| Compound | Symmetry | Case | Functional | Main component V_zz of the iodine EFG tensor [10²¹ V/m²] | EFG asymmetry parameter η at I | ¹²⁷I nuclear quadrupole coupling constant [MHz] | ¹²⁷I NQR frequency ν_2 (±3/2 ↔ ±5/2) [MHz] |
|---|---|---|---|---|---|---|---|
| Br4I2MoSc | Pmma, No. 51 | element: I | r²SCAN+U+rVV10 | -43.64 | 0.33 | 726.1 | 213.5 |